Simulation summary

| formula | system | theory | remark | ΔrE for separately adsorbed species [eV] |
|---|---|---|---|---|
| the reaction HCl* → Cl* + H* on Al/Rh-terminated RhAl(110) precovered with 8.9 O per nm² | 1.01 nm² cell | r²SCAN+rVV10//rev-vdW-DF2 | not checked against measurements; the surface itself rearranges; an adsorbed state may be short-lived; only a state on top of the layer, and a chemisorbed one may have been missed; may include a further rebuilding of the surface | -1.58 |